UO2Cl2 [R-3m, No. 166] | rVV10 | hole mass (harmonic mean over directions): 2.426 m_e | shear modulus (Hill average): 15.35 GPa | Young's modulus (Hill average): 39.68 GPa | elastic constant C11: 96.40 GPa | elastic constant C12: 42.10 GPa
Ru-Ni-Pt-Pd compound RuNi2Pt2Pd [I-4m2, No. 119] | r²SCAN (remark: doubtful) | formation energy: -0.01 eV/atom
Hf2CoCu3Al2 [P3m1] | GGA-PBEsol | volume: 14.6 Å³/atom
In-Ti-Bi compound InTi3Bi5 [P6/mmm, No. 191] | r²SCAN | lattice constant a: 5.752 Å | lattice constant c: 9.027 Å | density: 8.369 g/cm³ | mean distance to the nearest neighbour: 3.037 Å
NbMo3Se7Te [P3m1, No. 156] | rev-vdW-DF2 | formation energy: -0.66 eV/atom
3R-NbS2 [R3m, No. 160] | LDA | formation energy: -1.25 eV/atom; vs lab value: NbS2 (phase not stated): formation enthalpy = -356 kJ/mol (298.15 K)
Ta-W compound TaW4 [I4/m, No. 87] | HSE | volume: 16.2 Å³/atom
hafnium titanium oxide HfTiO4 [Cmmm, No. 65], same cell size and shape as HfGeO4 | r²SCAN | theoretical band gap: 2.67 eV; vs lab value: HfTiO4 (orthorhombic, Pbcn): optical gap = 3.42 eV (film, annealed, indirect allowed transition, XPS Hf:Ti 0.38:0.62, optical absorption)
Ga4BN4Sb [R3m, No. 160] | GGA-PBEsol | volume: 13.0 Å³/atom
zirconium tungsten titanium carbide Zr2WTi2C5 [R3m, No. 160], R3m atomic arrangement with 12% mixed pairs | PET-MAD-S 1.6 (machine-learned potential) | volume: 11.3 Å³/atom
NbRu3O8 [C2/m], +2% biaxial strain in the (001) plane | SevenNet-l3i5 (machine-learned potential) | energy relative to the unstrained cell: 5.388 meV/atom | mean in-plane stress, positive in tension: 4.054 GPa
Co4Au5In [P4/mmm] | HSE (remark: doubtful: it relaxed to a cell whose proportions differ from the given one's by over 8%) | density of states within about 0.2 eV of the Fermi level: 0.331 states/eV per atom | spin polarisation near the Fermi level: -28.10 % | largest spin moment on one atom: 2.498 μB
Cu3AsS3Se [Ama2, No. 40] | GGA-PBEsol | volume: 18.6 Å³/atom
Co-Rh compound Co8Rh3 [C2/m, No. 12] | GGA-PBEsol | density: 10.32 g/cm³ | mean distance to the nearest neighbour: 2.502 Å | lattice constant a: 8.028 Å | lattice constant b: 3.554 Å | lattice constant c: 9.114 Å | β of the conventional cell: 105.1 °
cesium zinc silicide Cs2ZnSi [Cmcm, No. 63], (001)-plane biaxial strain: -2% | LDA | theoretical smallest direct gap: 0.632 eV
Zr2CrWTa4C8 [P-1, No. 2], (001)-plane biaxial strain: +1.5% | OFR2 | density of states within about 0.4 eV of the Fermi level: 0.338 states/eV per atom | spin polarisation near the Fermi level: 0.66 % | largest spin moment on one atom: 2.392 μB
indium tungsten oxide In6WO12 [R-3, No. 148], (10-10)-plane biaxial strain: +2.4% | HSE | theoretical smallest direct gap: 3.582 eV | energy relative to the unstrained cell: 10.32 meV/atom | mean in-plane stress, positive in tension: 5.534 GPa
Nb-W compound NbW [Cmmm, No. 65] | MACE-MPA-0 (machine-learned potential) | formation energy: -0.05 eV/atom
V2W4C3N3 [P3m1], on the lattice of Nb2W4C3N3 | r²SCAN | elastic constant C33: 655.4 GPa | elastic constant C44: 164.6 GPa | Poisson's ratio (Hill average): 0.195 | longitudinal speed of sound in a polycrystal: 6.641 km/s | transverse speed of sound in a polycrystal: 4.086 km/s | elastic Debye temperature: 611.1 K
Mg2AlBiO6 [R3], +1.6% biaxial strain in the (0001) plane, other dimensions held | HSEsol | theoretical band gap: 2.96 eV
europium strontium titanium oxide EuSrTi2O6 [I-42m, No. 121] | HSE12s | largest spin moment on one atom: 6.716 μB
TaCu5Al4 [P4/mmm] | rSCAN (remark: doubtful: it includes the strain energy of another functional's geometry) | formation energy: -0.16 eV/atom
W-Ru-Pt compound W2RuPt [P4/mmm, No. 123] | GGA-PBEsol | lowest optical phonon at the zone centre (negative if imaginary): 121.0 cm⁻¹
cobalt platinum oxide CoPtO4 [I41md, No. 109], spin-polarized, FM | r²SCAN | spin polarisation near the Fermi level: -12.64 % | largest spin moment on one atom: 1.583 μB
Nb-Ru-Mo compound NbRuMo4 [Cmmm, No. 65] | HSE (remark: without LO-TO splitting) | highest zone-center phonon frequency: 262 cm-1
HgZn5S5Se [P3m1], -2.4% uniaxial strain along [0001] | HSE | theoretical smallest direct gap: 2.186 eV | median energy of the optical transitions: 7.292 eV | energy relative to the unstrained cell: 4.413 meV/atom | uniaxial stress, positive in tension: -2.664 GPa
Ru-Pt-Ag compound Ru3Pt2Ag [Cm, No. 8], (001)-plane biaxial strain: +1% | PET-OMAD-S (machine-learned potential) | volume: 14.6 Å³/atom
zirconium tantalum germanide Zr5TaGe4 [P4/m, No. 83], (001)-plane biaxial strain: +2% | r²SCAN | volume: 19.3 Å³/atom
Mn2GeCl6 [P-31m, No. 162] | rev-vdW-DF2 | bulk modulus: 23 GPa
K2NiF4-type Ca2GeO4, uniaxial [110] strain of +1.5% | PET-OMAD-S+D3(BJ) (machine-learned potential) | energy relative to the unstrained cell: 1.702 meV/atom | uniaxial stress, positive in tension: 3.180 GPa
cadmium chromium nickel oxide Cd5CrNi2O8 [P4/mmm, No. 123], same cell size and shape as Mg5CrNi2O8 | r²SCAN | theoretical band gap: 0.00 eV
Ta-Mn-Ga compound TaMn2Ga [P4/mmm, No. 123] | GGA-PBEsol | density of states within about 0.2 eV of the Fermi level: 0.657 states/eV per atom | mean Fermi velocity: 2.528 10⁵ m/s | spin polarisation near the Fermi level: -63.92 % | shear modulus (Hill average): 100.1 GPa | Young's modulus (Hill average): 259.7 GPa | elastic constant C11: 348.2 GPa